Within r2SCAN+rVV10, orthorhombic Bi2MoO6 (Cmce) is found to have a density of 8.54 g/cc, an energy relative to competing phases of 52 meV per atom and a cohesion energy of 4.86 eV per atom. When Bi2MoO6 (γ, Pca21) is measured, the density is 8.26 g/cm³ (observed density).

hexagonal NbTe2 (niobium(IV) telluride) (P63/mmc) (spin-unpolarized) was studied in r2SCAN+D4, where its density equals 6.94 g/cc and its total density of states (TDOS) at EF equals 1.106 per eV per atom. In experiments on NbTe2 (monoclinic, distorted octahedral, C2/m), the density is 7.37 g/cm³.

hexagonal Sm10Sb3Te3 (P-62m) was studied in r2SCAN+rVV10, where its density equals 8.18 g/cc, its energy relative to competing phases equals 2 meV per atom and its total density of states (TDOS) at EF equals 0.53 per eV per atom.

orthorhombic K2Zn3Se4 (Ibam) was studied in r2SCAN+rVV10, where its density equals 4.34 g/cc, its energy relative to competing phases equals -5 meV per atom and its cohesion energy equals 3.01 eV per atom.

tetragonal UFe2Si2 (I4/mmm) (spin-unpolarized) was studied in r2SCAN meta-GGA, where its density equals 9.52 g/cc, its cohesion energy equals 5.17 eV per atom and its total density of states (TDOS) at EF equals 0.415 per eV per atom.

monoclinic Al2Te3 (dialuminum tritelluride) (Cc) was studied in r2SCAN+rVV10, where its density equals 4.55 g/cc, its energy relative to competing phases equals 5 meV per atom and its cohesion energy equals 3.52 eV per atom. When Al2Te3 (phase not stated) is measured, the density is 4.5 g/cm³ (300 K) and the cohesive energy is 3.36 eV per atom (heats of formation).

Within r2SCAN+rVV10, ZrTi6Sn4 (P63/mmc) is found to have a density of 6.65 g/cc, an energy relative to competing phases of 59 meV per atom, a cohesion energy of 4.91 eV per atom and a total density of states (TDOS) at EF of 0.57 per eV per atom.

monoclinic Hg6Tl2Te (C2/c) was studied in r2SCAN+rVV10, where its density equals 11.28 g/cc, its cohesion energy equals 1.37 eV per atom and its total density of states (TDOS) at EF equals 0.02 per eV per atom.

Within r2SCAN+rVV10, orthorhombic AgCd2InS4 (Pmn21) is found to have a density of 4.84 g/cc, an energy relative to competing phases of 4 meV per atom and a cohesion energy of 3.27 eV per atom.

SmZnGa (P63/mmc) was studied in r2SCAN meta-GGA, where its density equals 7.49 g/cc, its energy relative to competing phases equals 23 meV per atom and its total density of states (TDOS) at EF equals 0.39 per eV per atom.

rhombohedral BaZr(BO3)2 (barium zirconium borate) (R-3c) was studied in r2SCAN meta-GGA, where its density equals 4.37 g/cc, its energy relative to competing phases equals -24 meV per atom and its cohesion energy equals 6.89 eV per atom.

tetragonal CuCd2GaS4 (I-4) was studied in r2SCAN meta-GGA, where its density equals 4.65 g/cc, its energy relative to competing phases equals 13 meV per atom and its cohesion energy equals 3.33 eV per atom.

Within r2SCAN meta-GGA, orthorhombic TbPdGa (Pnma) is found to have a density of 9.47 g/cc, an energy relative to competing phases of -37 meV per atom and a total density of states (TDOS) at EF of 0.54 per eV per atom.

Within r2SCAN+rVV10, monoclinic TlAuTe3 (P21/m) is found to have a density of 8.19 g/cc, an energy relative to competing phases of 39 meV per atom and a cohesion energy of 2.82 eV per atom.

Ruddlesden–Popper Sr3Sn2O7 (Cmc21) was studied in r2SCAN meta-GGA, where its density equals 5.96 g/cc and its cohesion energy equals 5.23 eV per atom.

hexagonal Hf2CSb (P63/mmc) was studied in r2SCAN meta-GGA, where its density equals 11.75 g/cc, its energy relative to competing phases equals 25 meV per atom, its cohesion energy equals 6.55 eV per atom and its total density of states (TDOS) at EF equals 0.43 per eV per atom.

hexagonal Pr2Ni12Si7 (P-6) was studied in r2SCAN meta-GGA, where its density equals 7.18 g/cc, its energy relative to competing phases equals 56 meV per atom and its total density of states (TDOS) at EF equals 0.43 per eV per atom.

hexagonal YGaO3 (P63cm) was studied in r2SCAN+rVV10, where its density equals 5.61 g/cc, its energy relative to competing phases equals 37 meV per atom and its cohesion energy equals 6.21 eV per atom.

Within r2SCAN+rVV10, hexagonal BaAu2 (P6/mmm) is found to have a density of 10.65 g/cc, an energy relative to competing phases of -62 meV per atom, a cohesion energy of 4.06 eV per atom and a total density of states (TDOS) at EF of 0.29 per eV per atom.

Within r2SCAN meta-GGA, orthorhombic Hf3Zr2Ge3 (Cmcm) is found to have a density of 10.08 g/cc, an energy relative to competing phases of 11 meV per atom, a cohesion energy of 6.09 eV per atom and a total density of states (TDOS) at EF of 0.43 per eV per atom.

Within r2SCAN meta-GGA, t-lanthanum orthovanadate is found to have a density of 4.62 g/cc, an energy relative to competing phases of -172 meV per atom and a cohesion energy of 6.61 eV per atom.

monoclinic RbTmBr4 (C2/c) was studied in r2SCAN+rVV10, where its density equals 3.67 g/cc and its energy relative to competing phases equals 48 meV per atom.

Within r2SCAN+rVV10, tetragonal ScPt6Sb (P4/mmm) is found to have a density of 17.36 g/cc, an energy relative to competing phases of 46 meV per atom, a cohesion energy of 6.13 eV per atom and a total density of states (TDOS) at EF of 0.39 per eV per atom.

Within r2SCAN meta-GGA, tetragonal GdRh2Zn (P4/mmm) is found to have a density of 10.79 g/cc, an energy relative to competing phases of 33 meV per atom, a cohesion energy of 4.73 eV per atom and a total density of states (TDOS) at EF of 0.37 per eV per atom.